Q: What does r²SCAN give for rhombohedral CoZrF6 in R-3?
A: The enthalpy of formation is -3.35 eV atom⁻¹.

Task: estimate the r²SCAN result for Mg3IrO6 (magnesium iridium oxide) in R3, no. 146.
Answer: D_calc 5.74 g/cm^3 and cohesive energy E_c 5.00 eV atom⁻¹